Computed values

Si(100)-(2×1), with one H on each dimer atom, after adding 2.5 HCl per nm², one impact of a neutral 25 eV Ar atom, perpendicular impact, aimed 0.89 Å laterally from a H atom lying 0.8 Å beneath the top and 0.40 Å from a Si atom 2.1 Å beneath the top, 0 K slab by r2SCAN molecular dynamics (remark: one trajectory, not a mean) → greatest depth of the Ar (below the host's highest atom, negative above it) 1.70 Å, closest approach of the projectile to any Cl atom 2.84 Å, closest approach of the projectile to any H atom 1.83 Å, closest approach of the projectile to any Si atom 1.60 Å, greatest recoil energy of any of the slab's Si atoms 11.32 eV, greatest recoil energy of any of the slab's H atoms 2.09 eV
chlorinated HfO2(-111) (monoclinic) with 2.3 terminal Cl and 6.9 bridging Cl per square nanometre, one impact of a neutral 50 eV Ar atom, incident along the normal, aimed at a point 0.1 Å from the highest Hf atom, on a line that passes 0.10 Å from Hf at the top and 1.27 Å from O 1.5 Å below the top, slab at 0 K by r2SCAN molecular dynamics (remark: one trajectory, not a mean) → greatest depth of the Ar (below the host's highest atom, negative above it) -1.30 Å, closest approach of the projectile to any Cl atom 2.14 Å, closest approach of the projectile to any Hf atom 1.41 Å, closest approach of the projectile to any O atom 2.38 Å, greatest recoil energy of any of the slab's O atoms 3.01 eV, greatest recoil energy of any of the slab's Hf atoms 21.40 eV